## gaseous FeBr2(CO)2⁺, sextet, cation of: dibromodicarbonyliron
ωB97X-D3(BJ) results
remark: a ground state's spin is unsure
charge on the Fe atom from Hirshfeld population analysis (HPA): 0.42 e
Hirshfeld charge on each Br atom: 0.03 e
q_Hirshfeld per CO ligand: 0.27 e
Fe Hirshfeld spin population: 3.88
integrated spin density on each Br atom (Hirshfeld partitioning): 0.49
Hirshfeld spin population on each CO ligand: 0.07

## gaseous Fe(OH)⁺, quintet, cation of: hydroxoiron
ωB97X-D3(BJ) results
charge on the Fe atom from Hirshfeld population analysis (HPA): 1.06 e
net Hirshfeld charge of the hydroxide ligand: -0.06 e
Fe Hirshfeld spin population: 3.65
Hirshfeld ρ_s(OH ligand): 0.35

## gaseous FeF(CO)2⁺, quintet, cation of: dicarbonylfluoroiron
ωB97X-D3(BJ) results
charge on the Fe atom from Hirshfeld population analysis (HPA): 0.65 e
charge on the F atom from Hirshfeld population analysis (HPA): -0.24 e
q_Hirshfeld per CO ligand: 0.29 e
Fe Hirshfeld spin population: 3.62
F Hirshfeld spin population: 0.26
Hirshfeld spin population on each CO ligand: 0.06

## gaseous FeCpH, name: (cyclopentadienyl)hydridoiron
ωB97X-D3(BJ) results
charge on the Fe atom from Hirshfeld population analysis (HPA): 0.32 e
Hirshfeld charge on the Cp ligand: -0.14 e
Hirshfeld charge q of the H atom bonded only to the central Fe: -0.18 e
Fe Hirshfeld spin population: 3.70
Hirshfeld spin population on the Cp ligand: 0.27
Hirshfeld spin on the terminal H bound directly to the central Fe: 0.03

## gaseous FeOCl⁺, quintet, cation of: chlorooxoiron
ωB97X-D3(BJ) results
charge on the Fe atom from Hirshfeld population analysis (HPA): 0.95 e
charge on the O atom from Hirshfeld population analysis (HPA): -0.06 e
charge on the Cl atom from Hirshfeld population analysis (HPA): 0.12 e
Fe Hirshfeld spin population: 3.30
O Hirshfeld spin population: 0.46
Cl Hirshfeld spin population: 0.24

## gaseous Fe(C2H4)(CO)4⁻, doublet, in loosely held pieces, anion of: tetracarbonyl(ethylene)iron
ωB97X-D3(BJ) results
charge on the Fe atom from Hirshfeld population analysis (HPA): -0.15 e
Fe Hirshfeld spin population: 0.82

## gaseous Fe(CO)3(CNMe)⁻, doublet, anion of: tricarbonyl(methyl isocyanide)iron
ωB97X-D3(BJ) results
charge on the Fe atom from Hirshfeld population analysis (HPA): -0.14 e
minimum Hirshfeld charge on a single CO ligand: -0.22 e
max. signed Hirshfeld charge on one CO ligand: -0.19 e
Hirshfeld charge on the methyl isocyanide ligand: -0.23 e
Fe Hirshfeld spin population: 0.93
lowest net spin N_α − N_β on one CO ligand (Hirshfeld partitioning): -0.01

## gaseous Fe(C2H4)(CO)4⁺, doublet, cation of: tetracarbonyl(ethylene)iron
ωB97X-D3(BJ) results
charge on the Fe atom from Hirshfeld population analysis (HPA): 0.07 e
Hirshfeld charge of the ethene ligand: 0.28 e
minimum Hirshfeld charge on a single CO ligand: 0.14 e
max. signed Hirshfeld charge on one CO ligand: 0.17 e
Fe Hirshfeld spin population: 0.87
Hirshfeld spin population on the ethylene ligand: 0.06